Q: What does DFT-r2SCAN give for the (100) face of IrRhP [P4/nmm]?
A: The surface energy is 2.0 J/m2.

Q: What does DFT-r2SCAN give for the (100) face of Pt4KSi4 [I422]?
A: The surface energy is 0.6 J/m2.

Q: What does DFT-r2SCAN give for the (130) surface of Hf3ZnO [Cmcm]?
A: The surface energy is 1.7 J/m2.

Task: estimate the DFT-r2SCAN result for the (001) face of C11b Pd2Hf.
Answer: surface energy 1.7 J/m2

Q: What does DFT-r2SCAN give for the (111) face of Mg3Y6O2N2H2Se6 [P-1]?
A: The surface energy is 0.6 J/m2.

Q: What does DFT-r2SCAN give for the (11-20) face of Re5W3Zr4 [R-3m]?
A: The surface energy is 3.0 J/m2.

Task: estimate the DFT-r2SCAN result for the (0001) face of Tl2RbI3 [P-3m1].
Answer: surface energy 0.1 J/m2

Q: What does DFT-r2SCAN give for the (001) face of MoTa2Rb2TeO12 [C2]?
A: The surface energy is 0.8 J/m2.

Task: estimate the DFT-r2SCAN result for the (211) face of pyrochlore lutetium pyrogermanate.
Answer: surface energy 2.2 J/m2

Q: What does DFT-r2SCAN give for the (101) face of Ta2CdHgO7 [Imma] (remark: may be polar)?
A: The surface energy is 1.8 J/m2.

Task: estimate the DFT-r2SCAN result for the (110) face of Ti4Sc3Mn5O16 [P2/m].
Answer: surface energy 1.1 J/m2

Task: estimate the DFT-r2SCAN result for the (10-10) face of Au3Pd8IrSb12 [P-31m].
Answer: surface energy 0.7 J/m2